Bi_1 on Cu(100) was studied in RPBE (remark: the same calculation in r2SCAN+rVV10 missed its lab check on barriers), where its hopping diffusion barrier in the easiest direction equals 0.499 eV and its barrier for exchange with a surface atom equals 0.861 eV.